{"compound": "orthorhombic Sr2Cu2Zn", "space_group": "Immm, #71", "method": "r2SCAN", "root mean square Fermi speed [×10⁶ m/s]": 0.56, "coupling weighted logarithmic mean phonon energy [meV]": 8.6, "coupling weighted root mean square phonon energy [meV]": 11, "lambda times mean square phonon energy [meV²]": 47, "phonon energy below which half of lambda lies [meV]": 8.9, "highest phonon energy [meV]": 28}
{"compound": "cubic Ba3BiO", "space_group": "Pm-3m, #221", "method": "PBEsol + spin-orbit coupling", "root mean square Fermi speed [×10⁶ m/s]": 0.50, "coupling weighted logarithmic mean phonon energy [meV]": 9.7, "coupling weighted root mean square phonon energy [meV]": 13, "lambda times mean square phonon energy [meV²]": 68, "phonon energy below which half of lambda lies [meV]": 8.9, "highest phonon energy [meV]": 36}
{"compound": "hexagonal CaZnSn", "space_group": "P63mc, #186", "method": "r2SCAN", "root mean square Fermi speed [×10⁶ m/s]": 0.54, "states of both spins at Fermi level [per eV per atom]": 0.08, "electron phonon coupling lambda": 0.09, "transport electron phonon coupling": 0.09, "phonon energy below which half of the transport coupling lies [meV]": 14, "phonon energy below which half of the resistivity at 77 K lies [meV]": 12}
{"compound": "orthorhombic Nb4AuIn", "space_group": "Cmmm, #65", "method": "r2SCAN", "root mean square Fermi speed [×10⁶ m/s]": 0.56, "coupling weighted logarithmic mean phonon energy [meV]": 17, "coupling weighted root mean square phonon energy [meV]": 19, "lambda times mean square phonon energy [meV²]": 170, "phonon energy below which half of lambda lies [meV]": 19, "highest phonon energy [meV]": 30}